Calculated properties

Compound, Space group, Case, Theory, Result
"Cd adatom on a free-standing 1H-WSe₂ monolayer with two neighbouring V_Se2 column vacancies, top and bottom Se missing in each", -, where it lands, r²SCAN+rVV10, q_Bader(Cd) 0.40 e; Hirshfeld spin moment of Cd 0.00 μ_B; net spin moment 0.0 μ_B; shortest Cd-W distance 2.76 Å; shortest Cd-Se distance 2.83 Å
ZrC, Fm-3m, Cd migration by the interstitial mechanism, DFT-r2SCAN, "net atomic charge of Cd from Bader analysis, lowest-energy state -0.41 e; magnetic moment of Cd in the lowest-energy state 0 μ_B; ground-state relaxation volume 28.3 Å3; minimum Cd-C distance in the ground state 2.51 Å; minimum Cd-Zr distance in the ground state 2.61 Å"
Nb4N3, I4/mmm, "Cd migration by the vacancy mechanism, on Nb's site, paired with a vacancy of Nb", DFT-r2SCAN, "net atomic charge of Cd from Bader analysis, lowest-energy state 0.39 e; magnetic moment of Cd in the lowest-energy state 0 μ_B; ground-state relaxation volume 1.0 Å3; minimum Cd-N distance in the ground state 2.35 Å; minimum Cd-Nb distance in the ground state 2.83 Å"